r²SCAN predicts that Ti on α-Ga2O3(0001) has an interface energy of -5.29 J/m2.

r²SCAN predicts that amorphous BTaO4 on GaN (remark: a learned potential made the glass) has a mass density of the insulator of 4.902 g/cm3 and an ε<sub>∞</sub> of the gate dielectric of 3.141.

r2SCAN+rVV10 with HSE06 band edges gives the Pca2<sub>1</sub> CoAsS (010)/Pnma CaZrO<sub>3</sub> (010) heterointerface a valence-band edge of the film above that of the substrate of 1.36 eV and a conduction-band edge of the film above that of the substrate of -2.48 eV.

r2SCAN+rVV10 predicts that an I-42m Cu<sub>2</sub>ZnSiTe<sub>4</sub> (001)/Cmcm SnSe (010) stack has an interfacial work of separation of 0.52 J/m2, a shortest interfacial contact distance of 2.59 angstrom and an interface dipole barrier of 0.28 eV.

r2SCAN+rVV10 predicts that Al(111) on YOF(0001) (rhombohedral oxyfluoride structure) has an interface spacing of 2.25 angstrom.

r2SCAN+rVV10 gives a Fd-3m LaRh<sub>2</sub> (110)/I-42d AgInTe<sub>2</sub> (110) stack (remark: this method failed a lab check: work of separation) an interfacial work of separation of 2.01 J/m2.

r2SCAN+rVV10 with HSE06 band edges gives Tl(0001) on Sc2O3(110) (bixbyite structure) an electron injection barrier of 2.12 eV.

r²SCAN gives Pt3Hf on amorphous SiO2 (remark: a learned potential made the glass) an eWF of 4.681 eV, a workfunction of the detached gate metal of 4.776 eV and an ideal work of separation with unrelaxed surfaces of 0.748 J/m2.

r2SCAN+rVV10 gives SnS/BiClTe bilayer an E<sub>b</sub> of 15.89 meV/Å², an interlayer separation of 3.471 angstrom and an interfacial dipole step ΔV of 0.005 eV.

r2SCAN+rVV10 gives the CoSi<sub>2</sub> (111)–1L-h-BN interface a work of separation without relaxation of 0.310 J/m2, an interface distance d of 3.404 angstrom, a contact work function of 5.279 eV and a change in vacuum level upon adsorption of the 2D material of -0.493 eV.

r2SCAN+rVV10 gives the As (01-12)–1L-PdSe<sub>2</sub> interface a work of separation without relaxation of 0.330 J/m2, an interface distance d of 3.114 angstrom, a contact work function of 4.479 eV and a change in vacuum level upon adsorption of the 2D material of 0.156 eV.

r2SCAN with hybrid band edges gives amorphous Nb<sub>2</sub>O<sub>5</sub> deposited on Ga<sub>2</sub>AsP (remark: a learned potential made the glass; this method failed its lab check) a conduction-band edge of the insulator above that of the semiconductor of 0.111 eV and a valence-band edge of the semiconductor above that of the insulator of 3.342 eV.